transition-state theory on optB88-vdW//r2SCAN+rVV10 gives TiI4 adsorbed on a full inhibitor layer of (dimethylamino)trimethylsilane (bound by SiMe3(NMe2) + H* → SiC3H9* + C2H7N; 2.8 per nm²), less one molecule per cell, on a-SiO<sub>2</sub> with an OH site density of 4.1 sites/nm² (in-plane cell area 1.45 nm²) (remark: not checked against measurements; one patch of a glass that a learned potential made; the slab has a lower form; with estimated vibrations) a log10 k<sub>des</sub> (k<sub>des</sub> in s⁻¹) for desorption of the intact molecule at 250 °C of 11.3 and a log10 k<sub>des</sub> (k<sub>des</sub> in s⁻¹) for desorption of the intact molecule at 400 °C of 12.7.
transition-state theory on r2SCAN+rVV10 gives H2 adsorbed on a full inhibitor layer of 1,2,4-triazole (bound by triazole → C2H2N3* + ½ H2; 5.6 per nm²) on TiN(100) (clean surface) (in-plane cell area 1.78 nm²) (remark: this method missed its lab check on layers' densities and losses) a log10 k<sub>des</sub> (k<sub>des</sub> in s⁻¹) for desorption of the intact molecule at 350 °C of 13.0 and a log10 k<sub>des</sub> (k<sub>des</sub> in s⁻¹) for desorption of the intact molecule at 450 °C of 12.9.
transition-state theory on optB88-vdW//r2SCAN+rVV10 gives MoCl5 adsorbed on a full inhibitor layer of (dimethylamino)trimethylsilane (bound by SiMe3(NMe2) + H* → SiC3H9* + C2H7N; 2.8 per nm²) on hydroxylated (0001) surface of wurtzite ZnO with 5.6 bridging OH groups per nm² (in-plane cell area 1.44 nm²) (remark: not checked against measurements; the polar slab has an unscreened field; with estimated vibrations) a log10 k<sub>des</sub> (k<sub>des</sub> in s⁻¹) for desorption of the intact molecule at 250 °C of 12.0 and a log10 k<sub>des</sub> (k<sub>des</sub> in s⁻¹) for desorption of the intact molecule at 400 °C of 13.1.
transition-state theory on HSE06-D3(BJ)//r2SCAN+rVV10 gives bis(ethylcyclopentadienyl)ruthenium adsorbed on a full inhibitor layer of octylphosphonic acid (bound by OctPO3H2 + NH2* → PC8H18O3* + NH3; 4.3 per nm²) on amorphous Si<sub>3</sub>N<sub>4</sub> with surface densities of 4.3 NH<sub>2</sub> and 4.3 NH per nm² (in-plane cell area 1.16 nm²) (remark: not checked against measurements; one patch of a glass that a learned potential made; the slab has a lower form; with estimated vibrations) a log10 k<sub>des</sub> (k<sub>des</sub> in s⁻¹) for desorption of the intact molecule at 150 °C of 12.4.
transition-state theory on rev-vdW-DF2//r2SCAN+rVV10 gives (ethylcyclopentadienyl)(pyrrolyl)ruthenium adsorbed on a full inhibitor layer of aniline (bound by aniline → C6H6N* + ½ H2; 5.4 per nm²), less one molecule per cell, on clean Cu(111) surface (in-plane cell area 1.48 nm²) (remark: not checked against measurements; with estimated vibrations) a log10 k<sub>des</sub> (k<sub>des</sub> in s⁻¹) for desorption of the intact molecule at 150 °C of 12.9.
transition-state theory on HSE06-D3(BJ)//r2SCAN+rVV10 gives HfCl4 adsorbed on a full inhibitor layer of pinacolborane (bound by HBpin + H* → BC6H12O2* + H2; 3.3 per nm²) on a-HfO<sub>2</sub> with an OH site density of 6.7 sites/nm² (in-plane cell area 1.19 nm²) (remark: not checked against measurements; one patch of a glass that a learned potential made; with estimated vibrations) a log10 k<sub>des</sub> (k<sub>des</sub> in s⁻¹) for desorption of the intact molecule at 150 °C of 11.6 and a log10 k<sub>des</sub> (k<sub>des</sub> in s⁻¹) for desorption of the intact molecule at 250 °C of 12.6.
transition-state theory on optB88-vdW//r2SCAN+rVV10 predicts that triisobutylaluminium adsorbed on a full inhibitor layer of butanethiol (bound by BuSH → C4H9S* + ½ H2; 6.1 per nm²), less one molecule per cell, on clean W(110) surface (in-plane cell area 1.48 nm²) (remark: not checked against measurements; the reference layer relaxed to a lower form; with estimated vibrations) has a log10 k<sub>des</sub> (k<sub>des</sub> in s⁻¹) for desorption of the intact molecule at 150 °C of 8.7, a log10 k<sub>des</sub> (k<sub>des</sub> in s⁻¹) for desorption of the intact molecule at 250 °C of 10.8 and a log10 k<sub>des</sub> (k<sub>des</sub> in s⁻¹) for desorption of the intact molecule at 350 °C of 12.1.
transition-state theory on rev-vdW-DF2//r2SCAN+rVV10 gives Mo(CO)6 adsorbed on a full inhibitor layer of hexafluoroacetylacetone (enol) (bound by Hhfac → C5HO2F6* + ½ H2; 2.6 per nm²), less one molecule per cell, on clean Mo(110) surface (in-plane cell area 1.54 nm²) (remark: not checked against measurements; with estimated vibrations) a log10 k<sub>des</sub> (k<sub>des</sub> in s⁻¹) for desorption of the intact molecule at 150 °C of 10.4 and a log10 k<sub>des</sub> (k<sub>des</sub> in s⁻¹) for desorption of the intact molecule at 250 °C of 12.3.
transition-state theory on r2SCAN+rVV10 gives (tert-butylimido)tris(dimethylamido)tantalum adsorbed on a full inhibitor layer of butanethiol (bound by BuSH → C4H9S* + ½ H2; 5.7 per nm²) on bare Ru(0001) (1.57 nm² cell) (remark: not checked against measurements; with estimated vibrations) a log10 k<sub>des</sub> (k<sub>des</sub> in s⁻¹) for desorption of the intact molecule at 150 °C of 12.1.
transition-state theory on optB88-vdW//r2SCAN+rVV10 gives H2 adsorbed on amorphous WO3 with 4.1 OH per nm² (a model of tungsten's native oxide), carrying the product of Mo(C6H6)2 → Mo(C6H6)* + C6H6 (in-plane cell area 1.46 nm²) (remark: not checked against measurements; one patch of a glass that a learned potential made; the precursor's own reaction is doubtful) a log10 k<sub>des</sub> (k<sub>des</sub> in s⁻¹) for desorption of the intact molecule at 150 °C of 12.7, a log10 k<sub>des</sub> (k<sub>des</sub> in s⁻¹) for desorption of the intact molecule at 250 °C of 12.8, a log10 k<sub>des</sub> (k<sub>des</sub> in s⁻¹) for desorption of the intact molecule at 350 °C of 12.9 and a log10 k<sub>des</sub> (k<sub>des</sub> in s⁻¹) for desorption of the intact molecule at 450 °C of 12.9.
transition-state theory on HSE06-D3(BJ)//r2SCAN+rVV10 gives GeCl4 adsorbed on H-terminated Si(110) (one H per top-layer Si atom) (in-plane cell area 1.25 nm²) (remark: not checked against measurements) a log10 k<sub>des</sub> (k<sub>des</sub> in s⁻¹) for desorption of the intact molecule at 150 °C of 11.9 and a log10 k<sub>des</sub> (k<sub>des</sub> in s⁻¹) for desorption of the intact molecule at 250 °C of 12.7.
transition-state theory on rev-vdW-DF2//r2SCAN+rVV10 gives H2 adsorbed on a full inhibitor layer of butylphosphonic acid (bound by BuPO3H2 + OH* → PC4H10O3* + H2O; 3.4 per nm²) on a-MoO<sub>3</sub> with 4.1 OH/nm² (Mo native oxide model) (in-plane cell area 1.46 nm²) (remark: r2SCAN+rVV10 missed its lab check on layers' densities and losses; one patch of a glass that a learned potential made; the reference surface relaxed to a lower form) a log10 k<sub>des</sub> (k<sub>des</sub> in s⁻¹) for desorption of the intact molecule at 150 °C of 12.8, a log10 k<sub>des</sub> (k<sub>des</sub> in s⁻¹) for desorption of the intact molecule at 250 °C of 12.8, a log10 k<sub>des</sub> (k<sub>des</sub> in s⁻¹) for desorption of the intact molecule at 350 °C of 12.8 and a log10 k<sub>des</sub> (k<sub>des</sub> in s⁻¹) for desorption of the intact molecule at 450 °C of 12.7.
transition-state theory on optB88-vdW//r2SCAN+rVV10 predicts that HfCl4 adsorbed on a full inhibitor layer of 3-hexyne (bound by hexyne + H* → C6H11*; 2.8 per nm²) on wurtzite CoO(0001) with 5.7 bridging OH per nm² (a model of cobalt's native oxide) (1.40 nm² cell) (remark: not checked against measurements; this method nearly closes the oxide's gap; with estimated vibrations) has a log10 k<sub>des</sub> (k<sub>des</sub> in s⁻¹) for desorption of the intact molecule at 150 °C of 12.0 and a log10 k<sub>des</sub> (k<sub>des</sub> in s⁻¹) for desorption of the intact molecule at 250 °C of 12.9.
transition-state theory on optB88-vdW//r2SCAN+rVV10 gives HfCl4 adsorbed on a full inhibitor layer of ethanol (bound by EtOH → C2H5O* + ½ H2; 7.8 per nm²), less one molecule per cell, on bare cubic TaN(100), distorted (in-plane cell area 1.54 nm²) (remark: not checked against measurements; its electronic state is in doubt; the adsorbed precursor has a lower state, perhaps behind a barrier; the ideal slab's distortion is peculiar to this cell; with estimated vibrations) a log10 k<sub>des</sub> (k<sub>des</sub> in s⁻¹) for desorption of the intact molecule at 150 °C of 11.9 and a log10 k<sub>des</sub> (k<sub>des</sub> in s⁻¹) for desorption of the intact molecule at 250 °C of 12.8.
transition-state theory on HSE06-D3(BJ)//r2SCAN+rVV10 gives tricarbonyl(trimethylenemethane)ruthenium adsorbed on a full inhibitor layer of butylphosphonic acid (bound by BuPO3H2 + OH* → PC4H10O3* + H2O; 4.7 per nm²) on a-Ta<sub>2</sub>O<sub>5</sub> with an OH site density of 4.7 sites/nm² (in-plane cell area 1.27 nm²) (remark: not checked against measurements; one patch of a glass that a learned potential made; the slab has a lower form; with estimated vibrations) a log10 k<sub>des</sub> (k<sub>des</sub> in s⁻¹) for desorption of the intact molecule at 150 °C of 12.8.